According to HSE06 + one-dimensional multiphonon theory, Y on Ca's site in CaF2 in Fm-3m (net spin 1 μB at charge 0 and 0 μB at charge -1, in a metastable form at charge 0) (remark: one charge is never the lowest (negative U); such values missed their lab check badly, and real capture can be far faster) has a direct multiphonon capture cross-section at 300 K (electron capture at charge 0) of 5.1e-14 cm², a direct multiphonon capture cross-section at 150 K (electron capture at charge 0) of 6.9e-14 cm², a direct multiphonon capture cross-section at 450 K (electron capture at charge 0) of 4.2e-14 cm², a direct multiphonon capture coefficient at 300 K (electron capture at charge 0) of 8e-07 cm³/s and an activation energy of the capture cross-section near 300 K (electron capture at charge 0) of -0.01 eV.
According to r²SCAN+rVV10, a Si atom (bonded to 4 O, and to W of the surface) of intact adsorbed Si(OEt)4 on bare W(110) surface (θ = 0.88 nm⁻²) (remark: partly dissociated, with a bond stretched by over 18%; at best metastable, as a reacted form is lower) has a shortest bond length Si-O of 1.65 Å, a longest bond length Si-O of 1.99 Å, a bond length Si-W (to the surface) of 2.57 Å and a height above the adsorbate-free surface's top heavy atom of 2.2 Å.
At the r²SCAN + one-dimensional multiphonon theory with HSE06 coupling level, a Rh substitutional on Ga (RhGa) in zinc-blende GaP in F-43m (total magnetic moment 1 μB for q = +1 and 0 μB for q = 0) (remark: the spin is unsure; a lower electronic state was found; the carrier changes its orbital on the way; from an extrapolated curve; such values missed their lab check badly, and real capture can be far faster) shows a direct multiphonon capture cross-section at 300 K (hole capture at charge 0) of 3.3e-15 cm².
At the r²SCAN+rVV10 level, a C atom (bonded to 3 H and N; one of 8 alike) of intact adsorbed Sn(NMe2)4 on NiSi(010) (clean surface, Pnma indexing, b = shortest axis) (θ = 0.44 nm⁻²) (remark: the thin slab distorts; the surface is metastable, as it has a lower form; at best metastable, as a reacted form is lower) shows a shortest bond length C-H of 1.09 Å, a longest bond length C-H of 1.10 Å, a bond length C-N of 1.45 Å and a height above the adsorbate-free surface's top heavy atom of 5.1 Å.
At the collision theory for hard spheres 5 Å across level, the oxidative addition Ru(CH2CHCH2)2(g) + HI(g) → RuH(CH2CHCH2)2I(g) (remark: not checked against measurements; no saddle was found, and the real rate may be far lower; may be far slower at low pressure) shows a log10 of an upper bound on the rate constant in cm³ molecule⁻¹ s⁻¹ (100 °C, high-pressure limit) of -9.6, a log10 of an upper bound on the rate constant in cm³ molecule⁻¹ s⁻¹ (200 °C, high-pressure limit) of -9.5, a log10 of an upper bound on the rate constant in cm³ molecule⁻¹ s⁻¹ (300 °C, high-pressure limit) of -9.5 and a log10 of an upper bound on the rate constant in cm³ molecule⁻¹ s⁻¹ (400 °C, high-pressure limit) of -9.5.
According to TASK on r²SCAN geometries, Sb-site-doped AlSb (F-43m) with 2.7×10²⁰ Te atoms per cm³ (1.56% of that sublattice) (periodic dopant array, charge state q = 0, cell fixed to the undoped r2SCAN+rVV10 lattice, no SOC) (remark: not checked against measurements) has a number of free electrons per dopant of 1.
At the harmonic transition-state theory on rev-vdW-DF2 level, the reaction Al(CH3)Br* → Al(CH3)* + Br* on Al-terminated D023-ZrAl3(110) (remark: this method missed its lab check on barriers) shows a log10 of the forward rate constant in s⁻¹ (200 °C) of 11.8, a log10 of the forward rate constant in s⁻¹ (300 °C) of 11.9, a log10 of the forward rate constant in s⁻¹ (400 °C) of 12.0 and a log10 of the backward rate constant in s⁻¹ (300 °C, per site at unit coverages) of 10.9.
At the r²SCAN on r²SCAN+rVV10 geometries level, the reaction Si-O + NH3 → Si-NH2 + H-O of one molecule with one Si-O bond in amorphous La2Si2O7 (at one 1.61 Å bond picked as typical, with the attacked Si bonded to 4 O, and the leaving O to 1 Si and 2 La at angles of 95° and 139° to the bond) (remark: not checked against measurements; a learned potential made the glass; other bonds change too; the search is unsure in glasses with a metal) shows an energy of the molecule beside the bond before it reacts (relative to the free gas and the empty glass) of 0.38 eV.
According to harmonic transition-state theory on optB88-vdW//rev-vdW-DF2, the dissociation of adsorbed CF4 into adsorbed CF3 and F on Ir(100) (remark: the same calculation in rev-vdW-DF2 missed its lab check on barriers) has a log10 of the forward rate constant in s⁻¹ (200 °C) of -6.1, a log10 of the forward rate constant in s⁻¹ (300 °C) of -2.7, a log10 of the forward rate constant in s⁻¹ (400 °C) of -0.3, a log10 of the backward rate constant in s⁻¹ (300 °C, per site at unit coverages) of -6.7 and a log10 of the reaction probability per collision from the gas (300 °C) of -15.6.
According to HISS, a Be substitutional on Zr (BeZr) in baddeleyite (ZrO2) (total magnetic moment 1 μB for q = -1 and 0 μB for q = -2) (remark: it has rearranged away from the named sites; one charge is never the lowest (negative U); the host also self-traps holes; such values missed their lab check) has a vertical emission energy if radiative (hole capture at charge -2) of 0.09 eV and a vertical photoionization energy (hole release from charge -1) of 3.04 eV.
According to rev-vdW-DF2, atomic Cl adsorbed on Si-terminated tetragonal WSi2(112) precovered with 18.5 W per nm² (1.24 nm² cell) (remark: this method missed its lab check on clean surfaces; the layer is metastable) has an adsorption energy (negative if bound) of -5.10 eV and a change in adsorption energy from the clean surface (positive if weaker) of -1.28 eV.
According to HSE06 hybrid DFT, an In–O defect pair (In(Ga)–O(i)) in beta-Ga2O3 (charge -1, spin 1/2, on the Ga site with 6 O at a mean 2.00 Å, about C1 symmetry, nucleus: O with 2 Ga at 2.02 to 2.10 Å, 2 O at 2.15 to 2.16 Å and 1 In at 2.29 Å, part of the defect and with the most spin) (remark: this charge is never the stable one) has a net p spin on the atom (in its PAW sphere) of 0.591 electrons.